Simulation summary

Calculations on a Ta-on-Zn substitution (Ta_Zn) in ZnInGaO4 in R3m (orientationally averaged, ordered configuration, 1×10²⁰ cm⁻³ defects in the +3 charge state, without scattering by free carriers) with r²SCAN + T-matrix and Boltzmann transport (remark: this method missed its lab check on dopants that give free carriers; the defect's scattering is probably a little low; the real, disordered material conducts heat much less well; probably a little high, from the phonon mesh) yield a relative lowering of the 300 K lattice thermal conductivity of 33 % and a Δ(1/κ) at room temperature of 20 m K/kW.
With RPBE//r²SCAN+rVV10, we obtain for the reaction O-SiMe3* + AlCl3 → O-AlCl2* + SiMe3Cl (inhibitor's displacement; following O-H* + SiMe3(NMe2) → O-SiMe3* + HNMe2; the grafted Si is bonded to one O of the surface) on hydroxylated α-cristobalite SiO2(101) with 4.9 single silanols per nm² (1.63 nm² surface cell) (remark: not checked against measurements; a higher saddle may lie on the way; other bonds change too) an activation barrier from the adsorbed state of 1.22 eV, an apparent barrier referenced to separated reactants of 0.61 eV, a reverse barrier height with respect to the products in their adsorbed state of 0.97 eV and an overall activation energy, largest rise from any state to a later one, with desorption included of 1.28 eV.
With HISS, we obtain for interstitial Ag in monoclinic HfO2 in P21/c (net spin 0 μB at charge +3 and 1 μB at charge +2) (remark: such values missed their lab check) a vertical PL energy, conduction band electron captured by the defect at q = +3 of 3.79 eV and a vertical absorption energy for exciting an electron from the defect at charge +2 to the conduction band of 6.29 eV.
With RPBE//rev-vdW-DF2, we obtain for adsorbed HCHO on Ru(0001) (remark: the same calculation in rev-vdW-DF2 missed its lab check on binding energies) a G_ads (harmonic), 10 Pa, 200 °C of 0.71 eV, a G_ads (harmonic), 10 Pa, 300 °C of 0.97 eV and a G_ads (harmonic), 10 Pa, 400 °C of 1.22 eV.